| crystal | space group | method | result |
|---|---|---|---|
| Ca3In2Ga9 | Immm | r2SCAN meta-GGA | reflectance (λ = 450 nm) 67 %; reflectance (λ = 550 nm) 65 %; reflectance (λ = 633 nm) 64 %; reflectance (λ = 650 nm) 63 % |
| Mn2FeInC | P4/mmm | r2SCAN meta-GGA | 11 component of the elastic stiffness tensor in Voigt notation 241 GPa; 12 component of the elastic stiffness tensor in Voigt notation 51.5 GPa; 13 component of the elastic stiffness tensor in Voigt notation 77.8 GPa; 33 component of the elastic stiffness tensor in Voigt notation 277 GPa; 44 component of the elastic stiffness tensor in Voigt notation 70.2 GPa; 66 component of the elastic stiffness tensor in Voigt notation 59.5 GPa |
| Tl2MnSiSe4 | I-42m | r²SCAN+rVV10 | Se 4p orbital occupancy per atom 4.6; occupied Se 4p band center relative to the valence band maximum -2.35 eV |
| LaMg2In3 | P63/mmc | r2SCAN meta-GGA | La 5d orbital occupancy per atom 2.5; lanthanum 5d band centre (filled states only, Fermi level at zero) -1.82 eV; La 4f orbital occupancy per atom 0.1; lanthanum 4f band centre (filled states only, Fermi level at zero) -1.00 eV; In 5s orbital occupancy per atom 1.3; indium 5s band centre (filled states only, Fermi level at zero) -5.38 eV |